Simulation summary

SiHCl3 adsorbed on SiOCH model surface of methylated a-SiO2 (2.8 Si-CH3/nm², 1.4 OH/nm²) (1.45 nm² periodic slab, gas held at 10 Pa) was studied in transition-state theory on ωB97M-V//r2SCAN+rVV10 (remark: not checked against measurements; one patch of a glass that a learned potential made; the slab may have a lower form), where its log10 θ_mol,eq (fractional, non-reactive) at 250 °C equals -7.5.